Relaxed structures from a DFT study of interstitial Pt at the Lomer edge dislocation in Si (Fd-3m)

They can include metastable forms and reference structures, such as a clean host or a free molecule. Learned potentials proposed many of the starting structures, and made any amorphous part.

The defect in the dipole's cell (PtSi560), relaxed in r2SCAN:
561
Lattice="19.118 -19.3038 -1.9265 19.1181 19.3038 1.9234 0 0 15.3992" pbc="T T T"
Si 26.649 -0.547 -0.054
Si 19.21 -17.245 0
Si 21.224 -15.862 -0.001
Si 17.399 -15.84 0
Si 15.889 -11.691 -0.003
Si 19.628 -11.74 -0.001
Si 23.468 -11.73 0
Si 12.126 -11.566 0.001
Si 25.446 -10.366 0.002
Si 10.196 -10.299 0.001
Si 14.048 -10.301 0
Si 17.777 -10.326 -0.002
Si 21.549 -10.344 -0.001
Si 8.278 -6.476 0
Si 12.115 -6.477 -0.001
Si 15.822 -6.314 0
Si 19.522 -6.195 -0.002
Si 23.392 -6.155 -0.008
Si 27.345 -6.018 -0.024
Si 31.303 -6.041 0.001
Si 10.196 -5.24 0
Si 6.498 -5.025 0
Si 13.895 -5.026 -0.001
Si 17.569 -4.816 -0.002
Si 21.381 -4.8 -0.006
Si 25.277 -4.713 -0.021
Si 33.37 -4.744 0.004
Si 29.334 -4.581 0.007
Si 9.004 -1.244 0
Si 11.384 -1.246 0
Si 5.421 -0.763 0.001
Si 14.964 -0.763 0
Si 1.558 -0.706 0.002
Si 18.829 -0.704 0
Si 22.695 -0.656 -0.002
Si 35.929 -0.662 0.002
Si 31.999 -0.539 0.008
Si 18.861 -18.591 1.923
Si 17.585 -14.484 1.924
Si 21.4 -14.492 1.924
Si 19.535 -13.104 1.924
Si 23.398 -13.13 1.925
Si 15.822 -13.003 1.924
Si 10.197 -9.017 1.924
Si 14.05 -9.015 1.924
Si 17.779 -8.99 1.924
Si 21.55 -8.949 1.922
Si 25.449 -8.919 1.919
Si 29.313 -8.912 1.919
Si 8.267 -7.75 1.925
Si 12.127 -7.751 1.924
Si 15.891 -7.627 1.924
Si 19.621 -7.563 1.923
Si 23.466 -7.556 1.92
Si 27.377 -7.461 1.915
Si 10.195 -3.994 1.924
Si 6.588 -3.724 1.925
Si 13.803 -3.725 1.924
Si 17.381 -3.459 1.923
Si 21.206 -3.431 1.921
Si 25.155 -3.332 1.916
Si 33.481 -3.341 1.924
Si 29.318 -3.099 1.918
Si 8.508 -2.478 1.924
Si 11.883 -2.479 1.925
Si 4.995 -2.097 1.925
Si 15.395 -2.097 1.923
Si 19.187 -2.049 1.922
Si 23.044 -2.013 1.919
Si 35.586 -2.018 1.923
Si 27.049 -1.885 1.897
Si 31.583 -1.896 1.922
Si 7.943 1.899 1.925
Si 12.442 1.898 1.925
Si 3.946 2.026 1.926
Si 16.44 2.025 1.925
Si 20.295 2.06 1.926
Si 24.093 2.1 1.921
Si 34.534 2.102 1.925
Si 27.62 2.463 1.915
Si 31 2.459 1.914
Si 10.192 3.116 1.925
Si 6.049 3.349 1.925
Si 14.336 3.346 1.925
Si 18.28 3.441 1.925
Si 22.106 3.466 1.924
Si 25.699 3.715 1.92
Si 32.92 3.709 1.919
Si 29.312 3.977 1.918
Si 8.258 7.49 1.925
Si 12.132 7.486 1.927
Si 16.043 7.566 1.931
Si 19.873 7.575 1.934
Si 23.615 7.624 1.927
Si 27.384 7.739 1.926
Si 10.197 8.932 1.927
Si 14.068 8.924 1.934
Si 17.954 8.962 1.931
Si 21.726 8.985 1.927
Si 25.462 9.005 1.926
Si 23.69 12.991 1.924
Si 16.135 13.131 1.929
Si 19.992 13.108 1.926
Si 18.133 14.498 1.926
Si 21.942 14.488 1.924
Si 19.21 -17.246 3.847
Si 21.223 -15.864 3.847
Si 17.399 -15.841 3.846
Si 19.63 -11.737 3.848
Si 23.472 -11.723 3.847
Si 12.127 -11.566 3.847
Si 25.45 -10.353 3.847
Si 10.196 -10.299 3.848
Si 14.049 -10.301 3.847
Si 17.778 -10.326 3.849
Si 21.551 -10.339 3.848
Si 8.277 -6.476 3.849
Si 12.115 -6.476 3.849
Si 15.824 -6.313 3.849
Si 19.525 -6.194 3.848
Si 23.394 -6.157 3.847
Si 27.349 -6.019 3.847
Si 31.282 -6.028 3.847
Si 10.196 -5.24 3.849
Si 6.496 -5.025 3.849
Si 13.896 -5.026 3.849
Si 17.572 -4.816 3.848
Si 21.387 -4.802 3.848
Si 25.284 -4.725 3.847
Si 33.348 -4.739 3.848
Si 29.316 -4.56 3.847
Si 9.005 -1.244 3.849
Si 11.385 -1.246 3.849
Si 5.419 -0.764 3.85
Si 14.97 -0.764 3.848
Si 1.552 -0.707 3.85
Si 18.84 -0.707 3.848
Si 22.713 -0.663 3.848
Si 35.917 -0.665 3.847
Si 26.66 -0.547 3.847
Si 31.971 -0.546 3.847
Si 7.551 0.547 3.849
Si 12.837 0.547 3.849
Si 3.613 0.671 3.85
Si 16.776 0.67 3.848
Si 20.648 0.714 3.848
Si 24.522 0.769 3.848
Si 34.107 0.765 3.846
Si 28.118 1.239 3.847
Si 30.502 1.235 3.847
Si 6.173 4.747 3.85
Si 21.923 4.819 3.848
Si 25.608 5.013 3.848
Si 33.014 5.01 3.847
Si 29.313 5.219 3.847
Si 19.972 6.197 3.849
Si 23.682 6.305 3.848
Si 27.394 6.459 3.848
Si 31.231 6.459 3.847
Si 21.73 10.322 3.849
Si 25.462 10.291 3.848
Si 19.887 11.743 3.85
Si 23.62 11.68 3.849
Si 22.129 15.844 3.849
Si 18.307 15.869 3.85
Si 20.322 17.253 3.849
Si 15.889 -11.691 3.85
Si 10.192 4.578 3.85
Si 14.214 4.744 3.85
Si 18.108 4.809 3.851
Si 8.233 6.044 3.85
Si 12.153 6.04 3.851
Si 16.109 6.165 3.852
Si 14.067 10.369 3.851
Si 17.96 10.354 3.851
Si 16.046 11.735 3.853
Si 12.144 11.821 3.853
Si 18.867 -18.589 5.771
Si 17.582 -14.487 5.772
Si 21.398 -14.493 5.771
Si 19.533 -13.106 5.772
Si 23.397 -13.13 5.769
Si 15.819 -13.006 5.776
Si 10.195 -9.019 5.773
Si 14.048 -9.016 5.772
Si 17.779 -8.988 5.773
Si 21.55 -8.949 5.773
Si 25.449 -8.919 5.775
Si 29.313 -8.913 5.775
Si 8.266 -7.752 5.773
Si 12.125 -7.752 5.773
Si 15.89 -7.627 5.773
Si 19.621 -7.562 5.773
Si 23.466 -7.556 5.775
Si 27.377 -7.462 5.779
Si 10.195 -3.994 5.774
Si 6.588 -3.724 5.774
Si 13.803 -3.725 5.773
Si 17.381 -3.459 5.773
Si 21.206 -3.432 5.774
Si 25.155 -3.332 5.778
Si 33.481 -3.341 5.771
Si 29.318 -3.099 5.777
Si 8.508 -2.478 5.773
Si 11.883 -2.479 5.774
Si 4.995 -2.097 5.774
Si 15.395 -2.097 5.773
Si 19.187 -2.05 5.774
Si 23.044 -2.013 5.775
Si 35.586 -2.018 5.771
Si 27.05 -1.885 5.797
Si 31.584 -1.896 5.772
Si 7.943 1.899 5.774
Si 12.443 1.897 5.773
Si 3.946 2.026 5.774
Si 16.441 2.024 5.772
Si 20.297 2.058 5.771
Si 24.093 2.1 5.775
Si 34.534 2.102 5.768
Si 27.62 2.464 5.778
Si 31 2.459 5.78
Si 10.192 3.115 5.773
Si 6.049 3.348 5.773
Si 14.336 3.345 5.773
Si 18.283 3.438 5.772
Si 22.106 3.465 5.772
Si 25.699 3.715 5.775
Si 32.92 3.709 5.775
Si 29.312 3.977 5.776
Si 8.257 7.496 5.774
Si 12.128 7.492 5.773
Si 16.037 7.571 5.773
Si 19.872 7.574 5.764
Si 23.614 7.624 5.769
Si 27.384 7.739 5.77
Si 10.193 8.942 5.773
Si 14.061 8.935 5.773
Si 17.954 8.962 5.769
Si 21.726 8.984 5.77
Si 25.461 9.005 5.771
Si 23.688 12.992 5.773
Si 16.121 13.139 5.774
Si 19.986 13.11 5.773
Si 18.123 14.499 5.774
Si 21.937 14.488 5.773
Si 19.208 -17.245 7.697
Si 21.222 -15.862 7.696
Si 17.395 -15.841 7.697
Si 15.89 -11.689 7.698
Si 19.627 -11.74 7.696
Si 23.467 -11.731 7.694
Si 12.126 -11.564 7.697
Si 25.446 -10.367 7.692
Si 14.048 -10.3 7.697
Si 17.778 -10.325 7.698
Si 21.548 -10.344 7.695
Si 8.278 -6.478 7.698
Si 12.114 -6.477 7.698
Si 15.821 -6.315 7.697
Si 19.522 -6.195 7.697
Si 23.392 -6.155 7.703
Si 27.345 -6.018 7.718
Si 31.304 -6.042 7.694
Si 10.195 -5.241 7.698
Si 6.497 -5.026 7.698
Si 13.895 -5.027 7.698
Si 17.568 -4.816 7.698
Si 21.381 -4.8 7.701
Si 25.276 -4.713 7.715
Si 33.371 -4.746 7.69
Si 29.335 -4.581 7.686
Si 9.004 -1.245 7.698
Si 11.384 -1.246 7.698
Si 5.421 -0.763 7.699
Si 14.964 -0.763 7.697
Si 1.557 -0.706 7.698
Si 18.829 -0.704 7.697
Si 22.695 -0.656 7.697
Si 35.929 -0.662 7.692
Si 26.65 -0.547 7.749
Si 32 -0.538 7.685
Si 7.551 0.548 7.698
Si 12.833 0.548 7.698
Si 3.616 0.672 7.699
Si 16.769 0.673 7.698
Si 20.636 0.721 7.697
Si 24.505 0.776 7.708
Si 34.121 0.771 7.691
Si 28.113 1.237 7.712
Si 30.5 1.223 7.709
Si 10.191 4.578 7.697
Si 6.172 4.747 7.697
Si 14.21 4.745 7.696
Si 18.102 4.811 7.694
Si 21.896 4.85 7.675
Si 25.603 5.029 7.692
Si 33.009 5.006 7.703
Si 29.314 5.231 7.696
Si 8.232 6.044 7.697
Si 12.151 6.041 7.696
Si 16.105 6.166 7.694
Si 19.954 6.216 7.686
Si 23.674 6.314 7.693
Si 27.393 6.467 7.695
Si 31.233 6.465 7.695
Si 17.964 10.347 7.695
Si 21.73 10.319 7.695
Si 25.461 10.289 7.696
Si 14.068 10.369 7.696
Si 16.049 11.732 7.694
Si 19.888 11.741 7.696
Si 23.62 11.678 7.696
Si 12.144 11.821 7.695
Si 22.129 15.844 7.698
Si 18.307 15.869 7.698
Si 20.322 17.253 7.698
Si 18.869 -18.588 9.623
Si 17.582 -14.487 9.623
Si 21.398 -14.493 9.622
Si 19.533 -13.106 9.622
Si 23.397 -13.131 9.621
Si 15.821 -13.003 9.623
Si 10.196 -9.018 9.623
Si 14.048 -9.016 9.623
Si 17.778 -8.989 9.622
Si 21.545 -8.956 9.62
Si 25.441 -8.938 9.617
Si 29.324 -8.928 9.621
Si 8.266 -7.752 9.623
Si 12.125 -7.752 9.623
Si 15.889 -7.627 9.623
Si 19.619 -7.564 9.622
Si 23.461 -7.569 9.62
Si 27.372 -7.5 9.618
Si 10.193 -3.996 9.624
Si 6.591 -3.726 9.623
Si 13.795 -3.727 9.623
Si 17.36 -3.461 9.623
Si 21.159 -3.432 9.627
Si 33.584 -3.36 9.614
Si 25.049 -3.325 9.647
Si 29.674 -3.255 9.642
Si 8.508 -2.479 9.623
Si 11.878 -2.479 9.624
Si 5.003 -2.097 9.624
Si 15.381 -2.096 9.623
Si 19.156 -2.046 9.626
Si 22.976 -2.004 9.628
Si 35.641 -2.018 9.619
Si 31.731 -1.909 9.607
Si 7.941 1.899 9.623
Si 12.436 1.899 9.622
Si 3.946 2.026 9.623
Si 16.428 2.028 9.621
Si 20.275 2.069 9.618
Si 34.529 2.1 9.621
Si 24.013 2.181 9.574
Si 30.98 2.449 9.641
Si 27.606 2.495 9.621
Si 10.189 3.116 9.622
Si 6.048 3.349 9.623
Si 14.328 3.348 9.622
Si 18.266 3.445 9.621
Si 22.052 3.518 9.598
Si 25.679 3.734 9.618
Si 32.907 3.7 9.63
Si 29.309 3.99 9.623
Si 8.258 7.49 9.622
Si 12.131 7.486 9.621
Si 16.042 7.565 9.618
Si 19.874 7.571 9.619
Si 23.612 7.624 9.62
Si 27.381 7.742 9.621
Si 10.197 8.932 9.621
Si 14.068 8.924 9.613
Si 17.956 8.96 9.62
Si 21.725 8.986 9.62
Si 25.459 9.006 9.621
Si 29.313 9.006 9.621
Si 23.69 12.989 9.621
Si 16.136 13.129 9.618
Si 19.993 13.106 9.621
Si 18.134 14.497 9.621
Si 21.942 14.487 9.622
Si 26.786 -1.757 9.805
Si 19.208 -17.245 11.549
Si 21.222 -15.863 11.548
Si 17.395 -15.841 11.548
Si 15.89 -11.689 11.548
Si 19.628 -11.74 11.548
Si 23.468 -11.73 11.547
Si 12.126 -11.564 11.549
Si 25.447 -10.367 11.547
Si 14.048 -10.299 11.548
Si 17.779 -10.325 11.548
Si 21.549 -10.344 11.547
Si 8.28 -6.478 11.549
Si 12.114 -6.478 11.549
Si 15.82 -6.315 11.548
Si 19.518 -6.198 11.547
Si 23.387 -6.174 11.547
Si 27.352 -6.078 11.546
Si 31.407 -6.112 11.547
Si 10.196 -5.241 11.549
Si 6.501 -5.026 11.549
Si 13.893 -5.027 11.549
Si 17.565 -4.816 11.548
Si 21.377 -4.805 11.548
Si 29.427 -4.779 11.545
Si 25.27 -4.743 11.547
Si 33.415 -4.742 11.547
Pt 28.411 -2.582 11.543
Si 9.001 -1.246 11.548
Si 11.379 -1.247 11.549
Si 5.422 -0.763 11.549
Si 14.95 -0.763 11.548
Si 1.56 -0.706 11.549
Si 18.796 -0.7 11.548
Si 35.933 -0.662 11.546
Si 22.635 -0.637 11.548
Si 31.998 -0.551 11.546
Si 26.313 -0.288 11.547
Si 7.551 0.549 11.549
Si 12.825 0.549 11.548
Si 3.617 0.672 11.549
Si 16.748 0.677 11.548
Si 20.594 0.726 11.548
Si 34.117 0.766 11.546
Si 24.295 0.959 11.547
Si 30.454 1.183 11.547
Si 28.045 1.251 11.546
Si 10.191 4.577 11.548
Si 6.171 4.746 11.548
Si 14.21 4.744 11.548
Si 18.099 4.814 11.548
Si 21.902 4.842 11.548
Si 25.597 5.03 11.547
Si 33.011 5.011 11.547
Si 29.31 5.236 11.547
Si 8.232 6.042 11.548
Si 12.152 6.04 11.547
Si 16.103 6.17 11.548
Si 19.957 6.212 11.548
Si 23.671 6.318 11.547
Si 27.388 6.469 11.547
Si 31.232 6.467 11.546
Si 14.084 10.348 11.537
Si 17.968 10.345 11.546
Si 21.732 10.318 11.547
Si 25.462 10.288 11.547
Si 16.056 11.728 11.544
Si 19.892 11.74 11.547
Si 23.621 11.678 11.547
Si 12.17 11.792 11.531
Si 22.143 15.842 11.547
Si 18.345 15.863 11.547
Si 20.343 17.253 11.547
Si 26.79 -1.757 13.287
Si 25.051 -3.324 13.446
Si 29.67 -3.256 13.449
Si 18.867 -18.589 13.475
Si 17.582 -14.486 13.473
Si 21.398 -14.493 13.473
Si 19.533 -13.106 13.473
Si 23.397 -13.131 13.473
Si 15.819 -13.005 13.47
Si 10.196 -9.019 13.475
Si 14.048 -9.016 13.474
Si 17.778 -8.989 13.474
Si 21.546 -8.955 13.474
Si 25.442 -8.938 13.477
Si 29.324 -8.927 13.472
Si 8.267 -7.752 13.475
Si 12.125 -7.752 13.474
Si 15.889 -7.627 13.474
Si 19.619 -7.564 13.473
Si 23.462 -7.569 13.474
Si 27.373 -7.5 13.475
Si 10.193 -3.995 13.474
Si 6.592 -3.725 13.474
Si 13.795 -3.726 13.474
Si 17.36 -3.46 13.473
Si 21.159 -3.431 13.468
Si 33.583 -3.358 13.48
Si 8.508 -2.478 13.474
Si 11.877 -2.479 13.474
Si 5.003 -2.096 13.475
Si 15.381 -2.095 13.472
Si 19.156 -2.045 13.47
Si 22.976 -2.004 13.467
Si 35.64 -2.018 13.474
Si 31.728 -1.909 13.485
Si 7.942 1.899 13.474
Si 12.437 1.899 13.475
Si 3.946 2.026 13.475
Si 16.428 2.029 13.475
Si 20.275 2.069 13.478
Si 34.529 2.1 13.471
Si 24.013 2.181 13.521
Si 30.98 2.449 13.453
Si 27.606 2.495 13.472
Si 10.189 3.116 13.474
Si 6.048 3.348 13.474
Si 14.328 3.348 13.475
Si 18.266 3.446 13.475
Si 22.052 3.518 13.498
Si 25.679 3.734 13.476
Si 32.907 3.7 13.464
Si 29.309 3.99 13.471
Si 8.258 7.489 13.474
Si 12.133 7.484 13.474
Si 16.04 7.569 13.474
Si 19.874 7.572 13.476
Si 23.611 7.625 13.475
Si 27.381 7.742 13.473
Si 10.199 8.928 13.473
Si 14.064 8.93 13.474
Si 17.955 8.961 13.475
Si 21.724 8.986 13.474
Si 25.459 9.007 13.474
Si 29.313 9.006 13.472
Si 23.695 12.988 13.473
Si 16.162 13.121 13.474
Si 20.005 13.103 13.474
Si 18.152 14.496 13.473
Si 21.951 14.487 13.473
Si 7.552 0.548 15.399
Si 12.833 0.548 15.399
Si 3.616 0.672 15.4
Si 16.768 0.673 15.398
Si 20.635 0.722 15.399
Si 24.505 0.776 15.387
Si 34.12 0.771 15.401
Si 28.112 1.236 15.381
Si 30.5 1.223 15.385
Si 10.191 4.578 15.4
Si 6.172 4.746 15.399
Si 14.211 4.744 15.401
Si 18.1 4.814 15.402
Si 21.896 4.85 15.421
Si 25.602 5.029 15.402
Si 33.009 5.006 15.39
Si 29.314 5.231 15.398
Si 8.232 6.042 15.4
Si 12.153 6.04 15.401
Si 16.104 6.17 15.401
Si 19.953 6.218 15.41
Si 23.673 6.315 15.402
Si 27.392 6.468 15.399
Si 31.233 6.465 15.397
Si 14.084 10.349 15.41
Si 17.968 10.346 15.402
Si 21.732 10.318 15.4
Si 25.463 10.289 15.4
Si 16.056 11.729 15.404
Si 19.892 11.741 15.401
Si 23.622 11.678 15.399
Si 12.169 11.793 15.416
Si 22.143 15.843 15.399
Si 18.344 15.864 15.399
Si 20.343 17.254 15.399
